Task: estimate the DFT (PBE) result for Pd4CoC in P2_1/c.
Answer: a 6.170 Å, b-axis length 8.236 Å, lattice parameter c 8.713 Å and angle between the a and c axes of the conventional cell 133.4 °

Q: What does DFT (PBE) give for TaWCo6 in P-6m2?
A: The a is 5.134 Å, the lattice parameter c is 4.124 Å, the density ρ is 12.67 g/cm³, the average nearest-neighbor distance is 2.490 Å, the distance from tantalum to the closest atom in its first coordination shell is 2.567 Å and the distance from tantalum to the furthest atom in its first coordination sphere is 2.583 Å.

Q: What does DFT (PBEsol) give for AlWHfC in P-6m2 (at 4 gigapascals)?
A: The a is 3.085 Å, the lattice parameter c is 13.74 Å, the density ρ is 11.77 g/cm³, the average nearest-neighbor distance is 2.321 Å, the distance from aluminum to the closest atom in its first coordination shell is 2.755 Å and the distance from aluminum to the furthest atom in its first coordination sphere is 3.085 Å.

Task: estimate the DFT (PBE) result for Nb4BPTe2 in P-3m1 ((0001) in-plane biaxial strain of +0.75%).
Answer: a 3.635 Å, lattice parameter c 12.75 Å, density ρ 7.612 g/cm³, average nearest-neighbor distance 2.521 Å, distance from phosphorus to the closest atom in its first coordination shell 2.430 Å and distance from phosphorus to the furthest atom in its first coordination sphere 2.430 Å